{"formula": "(10-17)-oriented Ac2PS surface", "sg": "R-3m", "xc": "r²SCAN", "surface energy σ [J/m^2]": 0.8}
{"formula": "intermetallic BaPd2Hg2", "sg": "I4/mmm", "xc": "r²SCAN", "shear modulus [GPa]": 15, "Young's modulus (Y) [GPa]": 42}
{"formula": "intermetallic Cs2PdAu2", "sg": "Cmce", "xc": "r²SCAN+rVV10", "theoretical density [g/cm3]": 8.58, "energy relative to the most stable decomposition products [meV/atom]": -10, "energy of cohesion [eV atom⁻¹]": 2.99, "Fermi-level density of states [per eV per atom]": 0.23}
{"formula": "intermetallic FePtGa", "sg": "P63/mmc", "xc": "r²SCAN", "theoretical density [g/cm3]": 12.44, "energy relative to the most stable decomposition products [meV/atom]": 87, "energy of cohesion [eV atom⁻¹]": 4.78, "Fermi-level density of states [per eV per atom]": 0.54}
{"formula": "scandium aluminum selenide (ScAlSe3)", "sg": "Pnma", "xc": "r²SCAN+rVV10", "ε_static (point-charge screening)": 10.4}
{"formula": "Tb2NBr3", "sg": "C2/m", "xc": "r²SCAN+rVV10", "bulk modulus B_0 [GPa]": 29}
{"formula": "Ta3SiN", "sg": "Cmcm", "xc": "r²SCAN", "shear modulus [GPa]": 132, "Young's modulus (Y) [GPa]": 339}
{"formula": "(110)-oriented P4O6 surface", "sg": "Cmcm", "xc": "r²SCAN", "surface energy σ [J/m^2]": 0.0}
{"formula": "Bi2ZnO5", "sg": "Pbca", "xc": "r²SCAN", "average volume per atom [Å³/atom]": 14}
{"formula": "La5B4N9", "sg": "Pbcm", "xc": "r²SCAN", "formation energy [eV atom⁻¹]": -1.6}
{"formula": "(210)-oriented SrBiZnVO6 surface", "sg": "Pnma", "xc": "r²SCAN", "surface energy σ [J/m^2]": 0.8}
{"formula": "alpha-LiAlO2", "sg": "R-3m", "xc": "DD-RSH-CAM", "calculated band gap E_g [eV]": 10.6}
{"formula": "rubidium titanium oxide (Rb2TiO3)", "sg": "P-1", "xc": "r²SCAN", "average volume per atom [Å³/atom]": 20}
{"formula": "intermetallic OsBe5", "sg": "F-43m", "xc": "r²SCAN", "net spin moment [Bohr magnetons per atom]": 0.0}
{"formula": "tetragonal PbSnF4", "xc": "PBEsol", "average volume per atom [Å³/atom]": 16}
{"formula": "intermetallic V3Ru2Au2", "sg": "I4/mmm", "xc": "r²SCAN", "theoretical density [g/cm3]": 11.98, "energy relative to the most stable decomposition products [meV/atom]": 75, "energy of cohesion [eV atom⁻¹]": 4.97, "Fermi-level density of states [per eV per atom]": 0.63}
{"formula": "(10-10)-oriented WC-type NbN surface", "sg": "P-6m2", "xc": "RPBE", "H adsorption energy (RPBE) [eV]": -0.88}
{"formula": "intermetallic Ni2PtAl3", "sg": "P-3m1", "xc": "r²SCAN", "average volume per atom [Å³/atom]": 13}
{"formula": "potassium copper aluminum phosphide (K2CuAlP2)", "sg": "P-4m2", "xc": "r²SCAN+rVV10", "energy cost of exfoliation per unit area (ΔE_exf) [meV Å⁻²]": 18.3, "exfoliation energy without dispersion correction [meV Å⁻²]": 8.6}
{"formula": "Mg2Be6Te3Se5", "sg": "P1", "xc": "r²SCAN+rVV10", "theoretical density [g/cm3]": 4.32, "energy relative to the most stable decomposition products [meV/atom]": 62, "energy of cohesion [eV atom⁻¹]": 3.84}
{"formula": "cesium terbium bromide (CsTbBr4)", "sg": "P-1", "case": "(010) slab, against: Si", "xc": "band alignment (HSE06, as a correction to r²SCAN+rVV10)", "remark": "about 0.7 eV less on a face of like energy; 4f levels left out", "HSE06 conduction band offset at the most stable surface relative to Si [eV]": 1.95}
{"formula": "intermetallic LiSc3Rh8Ga4", "sg": "Pm-3m", "xc": "r²SCAN", "bulk modulus B_0 [GPa]": 178}
{"formula": "(01-1)-oriented Ni4(NO2)(NO3)7 surface", "sg": "P1", "xc": "r²SCAN+U+rVV10", "surface energy σ [J/m^2]": 0.4}
{"formula": "intermetallic NiPt3Zn4", "sg": "P2/m", "xc": "r²SCAN", "theoretical density [g/cm3]": 13.81, "energy relative to the most stable decomposition products [meV/atom]": 20, "energy of cohesion [eV atom⁻¹]": 3.97, "Fermi-level density of states [per eV per atom]": 0.23}
{"formula": "(104)-oriented intermetallic Ta3Re4Al surface", "sg": "I4/mmm", "xc": "r²SCAN", "E_vac − E_F [eV]": 4.3}
{"formula": "RbNaLiAlAs2", "sg": "Pbcm", "xc": "HSE06+D3", "calculated band gap E_g [eV]": 2.4}
{"formula": "mercury tungsten selenide (HgWSe2)", "sg": "P-6m2", "xc": "HSE06", "calculated smallest direct gap [eV]": 0.99, "calculated band gap with SOC [eV]": 0.77}
{"formula": "CuHg2BS4", "sg": "I-4", "xc": "HSE06", "calculated smallest direct gap [eV]": 1.25, "calculated band gap with SOC [eV]": 1.26}
{"formula": "In4SbAsP2", "sg": "Pc", "xc": "r²SCAN+rVV10", "shear modulus [GPa]": 29, "Young's modulus (Y) [GPa]": 74}
{"formula": "Cs2GeSe3", "sg": "C2/m", "xc": "r²SCAN", "average volume per atom [Å³/atom]": 39}
{"formula": "SiO2", "sg": "C2/m", "case": "(001) surface", "xc": "r²SCAN", "surface energy σ [J/m^2]": 0.0, "measured": "SiO2 (amorphous): mean surface energy = 0.259 J/m² (296 K, surface enthalpy, dried precipitated silica gel, heat of solution calorimetry)"}
{"formula": "Ta48Ge15Sb", "sg": "P1", "xc": "PBEsol", "theoretical density [g/cm3]": 15.03, "energy relative to the most stable decomposition products [meV/atom]": 13, "Fermi-level density of states [per eV per atom]": 0.54}